Computed values

Q: What does r2SCAN+rVV10 give for a C atom (in C6H15InN; bonded to 3 H and N; one of 2 alike) of reacted (3-dimethylaminopropyl)dimethylindium (split into C6H15InN (on O) and CH3 (on In)) on clean a-InGaZnO$_{4}$ slab (adsorbed at a surface density of 0.86 × 10¹⁴ per cm²) (remark: one small patch, and a learned potential made the glass; other products may be lower)?
A: The C-H bond length (min) is 1.09 Å, the largest bonded C–H distance is 1.10 Å, the bond distance R(C–N) is 1.47 Å and the height above the topmost non-hydrogen atom of the adsorbate-free surface is 1.7 Å.